DFT results

| crystal | system | theory | shortest bond length from Ge to the ligand's alcohol O [Å] | longest bond length from Ge to the ligand's alcohol O [Å] | minimum Ge–OH bond distance [Å] | maximum Ge–O bond length to a hydroxide ligand [Å] |
|---|---|---|---|---|---|---|
| Ge(C2H4O2)(OH)4²⁻ (aq) | octahedral, singlet, ligand bound by 2 alcohol O; ligand, in any protonation state: ethylene glycol | B3LYP-D4/C-PCM with no outer waters | 1.932 | 1.944 | 1.904 | 1.926 |